We ran optB88-vdW on an YSc3InN5(010) slab in Imm2 (4.6 Å film) and found that its ionisation energy is 3.97 eV. We ran DFT (PBEsol) on the (001) surface of InI (indium monoiodide) in Cmcm (9.3 Å film) and found that its ionisation energy is 5.15 eV.